First-principles data

Formula & Case & Method & Remark & ZPE-uncorrected reaction energy (electronic energies only) [eV] & Reaction free energy at 200 °C with each gas at 1 bar [eV] & Reaction free energy at 300 °C with each gas at 1 bar [eV] & Reaction free energy at 400 °C with each gas at 1 bar [eV] \\
\hline
the reaction Pt(CH3)2(cod)(g) + 10 NH3(g) → Pt(s) + 10 HCN(g) + 19 H2(g) & cod: 1,5-cyclooctadiene & r²SCAN+rVV10//rev-vdW-DF2 & this method missed its lab check, putting depositions too far uphill & 24.82 & 9.03 & 6.63 & 4.18 \\
reaction Ni(acac)2(g) + 5 Al(CH3)3(g) + 2 H2(g) → NiAl3(s) + 2 AlH2(acac)(g) + 15 CH3(g) & acac: acetylacetonate & r²SCAN+rVV10//rev-vdW-DF2 & this method missed its lab check, putting depositions too far uphill & 20.10 & 12.96 & 11.73 & 10.53 \\
reaction of gaseous MoI4 with 4 SiH3Cl(g) to give solid MoSi2, 2 SiCl2(g), 6 H2(g) and 2 I2(g) & - & optB88-vdW//rev-vdW-DF2 & this method missed its lab check, putting depositions too far uphill & 2.45 & -0.44 & -0.97 & -1.51 \\
reaction Co(tmeda)Cl2(g) + 3 Al(CH3)3(g) → CoAl(s) + 2 AlCl(g) + 13/2 C2H4(g) + 2 HCN(g) + 15/2 H2(g) & tmeda: tetramethylethylenediamine & rev-vdW-DF2 & this method missed its lab check, putting depositions too far uphill & 10.11 & -0.22 & -1.99 & -3.76 \\
reaction Ti(N(CH3)2)3Cp(g) + 4 SiH3Cl(g) → TiSi2(s) + CpH(g) + 3 CH3NCH2(g) + 2 SiCl2(g) + 7 H2(g) & - & optB88-vdW//rev-vdW-DF2 & this method missed its lab check, putting depositions too far uphill & 7.03 & 1.18 & 0.12 & -0.94 \\
the reaction Ni(acac)2(g) + 23/2 O2(g) → Ni(s) + 10 CO2(g) + 7 H2O(g) & acac: acetylacetonate & r²SCAN+rVV10//rev-vdW-DF2 & this method missed its lab check, putting depositions too far uphill & -46.30 & -48.94 & -49.53 & -50.11 \\
reaction RhCp(CO)2(g) + 29/2 O3(g) → Rh(s) + 7 CO2(g) + 29/2 O2(g) + 5/2 H2O(g) & - & optB88-vdW//rev-vdW-DF2 & this method missed its lab check, putting depositions too far uphill & -51.23 & -56.53 & -57.71 & -58.85 \\
reaction Cu(dmap)2(g) + [Al(N(CH3)2)3]2(g) + 3 H2(g) → CuAl2(s) + Hdmap(g) + CH3N(CH3)CH2C(CH3)O(g) + 6 HN(CH3)2(g) & Hdmap: 1-dimethylamino-2-propanol, dmap: 1-dimethylamino-2-propoxide & r²SCAN+rVV10//rev-vdW-DF2 & this method missed its lab check, putting depositions too far uphill & 2.53 & -0.36 & -1.04 & -1.70 \\